Computed values

According to RPBE//rev-vdW-DF2, splitting of Al(CH3)3Cl* into co-products Al(CH3)2Cl* and CH3* on the (111) face of molybdenum (remark: this method puts whole depositions too far uphill) has a reaction energy with each species adsorbed separately of -1.37 eV.